Within one-shot HSE06 on r2SCAN+rVV10 orbitals and geometries, a slab model of the orthorhombic Pca21 Hf0.5Zr0.5O2 (011) surface (free-standing, 8 cation layers) (polar along c, Hf and Zr ordered in alternate layers, positive face carrying 1 extra NH2⁻ and negative face 1 extra H⁺ per 37 Å²) (remark: not checked against measurements; sensitive to the arrangement of H; the k-mesh can miss a band edge) is found to have an ionisation potential at the positive polar surface of 6.47 eV, a VBM depth below the vacuum level of the negative polar face of 5.54 eV, an electron affinity (EA) on the face with positive polarisation charge of 2.30 eV, an Eea (negatively polarised face) of 1.37 eV and a calculated bandgap energy (counting any surface states) of 4.17 eV.

a slab model of the orthorhombic Pca21 ZrO2 (001) surface (free-standing, 6 cation layers) (c as the polar axis, each termination takes up 2 NH3 per cell of area 27 Å², terminations named for their as-cleaved polarity) was studied in one-shot HSE06 on r2SCAN+rVV10 orbitals and geometries (remark: not checked against measurements; the film left that phase as it relaxed, and what it became depends on the search; sensitive to the arrangement of H; the k-mesh can miss a band edge), where its ionisation potential at the positive polar surface equals 4.52 eV and its VBM depth below the vacuum level of the negative polar face equals 5.72 eV.

Within HSE06 on r2SCAN+rVV10 geometries, a Pbcn HfO2 (100) slab in vacuum (6 cation layers) (2 adsorbed H2O per face per 30 Å² surface unit cell, indices based on a 4.9 × 5.7 × 5.2 Å unit cell) (remark: this method missed its lab check; sensitive to the arrangement of H; the k-mesh can miss a band edge) is found to have a depth of the bulk valence band maximum below the average of the two surface vacuum levels of 8.33 eV.